{"compound": "ordered MoSi0.5Ge1.5", "space_group": "Cm", "system": "neutral Ge vacancy (next to 5 Ge and 5 Mo), 36-atom supercell, referenced to the pure elements", "method": "PBEsol", "formation energy [eV]": 2.1}
{"compound": "wurtzite-stannite Cu2MnSiS4", "system": "neutral Mn vacancy, 32-atom supercell, referenced to the pure elements", "method": "HSE06", "remark": "doubtful: it includes the strain energy of another functional's geometry", "formation energy [eV]": 3.9}
{"compound": "Ti3Co2Ga3", "space_group": "P31m", "system": "neutral Ga antisite on the Ti site, 24-atom supercell, referenced to the pure elements", "method": "PBEsol", "formation energy [eV]": 1.4}
{"compound": "In2GaN3", "space_group": "R3", "system": "neutral In vacancy (site 1 of 2), 24-atom supercell, referenced to the pure elements", "method": "r²SCAN-L", "remark": "doubtful: it includes the strain energy of another functional's geometry", "formation energy [eV]": 5.6}
{"compound": "Cu2SiSe3", "space_group": "Imm2", "system": "neutral Se-on-Cu antisite, 30-atom cell, from the pure elements", "method": "PBEsol", "formation energy [eV]": 1.8}
{"compound": "La4RhPd", "space_group": "P4/mcc", "system": "neutral O interstitial, 24-atom supercell, referenced to the pure elements", "method": "r2SCAN", "formation energy [eV]": -5.3}
{"compound": "ZrMnGa5", "space_group": "P4/mmm", "system": "neutral Mn vacancy, 28-atom supercell, referenced to the pure elements", "method": "BEEF-vdW", "remark": "doubtful: it includes the strain energy of another functional's geometry", "formation energy [eV]": 0.0}
{"compound": "NbMoSn2S8", "space_group": "Pmm2", "system": "neutral S vacancy (next to 1 Nb and 2 Sn), 24-atom cell, from the pure elements", "method": "MS0", "remark": "doubtful: it includes the strain energy of another functional's geometry", "formation energy [eV]": -0.1}
{"compound": "MnFe14Ge", "space_group": "Cmmm", "system": "neutral Ge antisite on the Fe site (site 4 of 6), 32-atom supercell, referenced to the pure elements", "method": "MACE-MPA-0 (machine-learned potential)", "formation energy [eV]": -0.4}
{"compound": "Y2RhGa6", "space_group": "P-3", "system": "neutral Rh-on-Ga antisite, 27-atom cell, from the pure elements", "method": "PET-MAD-S 1.6 (machine-learned potential)", "formation energy [eV]": -0.4}
{"compound": "Al4AsSb3", "space_group": "I-42m", "system": "neutral Sb vacancy (site 3 of 3), 32-atom cell, from the pure elements", "method": "HSE06", "remark": "doubtful: it includes the strain energy of another functional's geometry", "formation energy [eV]": 4.1}
{"compound": "TiPtS3Se", "space_group": "Cm", "system": "neutral Ti-on-Pt antisite, 36-atom cell, from the pure elements", "method": "r²SCAN+D3(BJ)", "formation energy [eV]": -3.0}
{"compound": "Sr4PbO5", "space_group": "I4", "system": "neutral O vacancy (5-fold site), 40-atom supercell, referenced to the pure elements", "method": "r2SCAN", "formation energy [eV]": 4.6}
{"compound": "Hf4ZrC2N3", "space_group": "I4mm", "system": "neutral N vacancy (site 3 of 3), 50-atom supercell, referenced to the pure elements", "method": "r²SCAN+SOC", "remark": "doubtful: it includes the strain energy of another functional's geometry", "formation energy [eV]": 3.6}
{"compound": "Rb3LaCl6", "space_group": "R-3", "system": "neutral Rb vacancy (site 1 of 2), 30-atom supercell, referenced to the pure elements", "method": "PBEsol", "formation energy [eV]": 5.3}
{"compound": "Ag2Cu3Al2", "space_group": "R3m", "system": "neutral C interstitial, 28-atom supercell, referenced to the pure elements", "method": "PBEsol", "formation energy [eV]": 1.7}